Computed values

LDA gives ordered Cd0.5Zn0.5S0.75Se0.25 (Cmm2) (remark: without LO-TO splitting) a highest zone-center phonon frequency of 306 cm-1.
r2SCAN gives In2Ga4PSb5 (P3m1) (-1.2% isotropic strain within the (11-20) plane) (remark: without LO-TO splitting) a highest zone-center phonon frequency of 350 cm-1.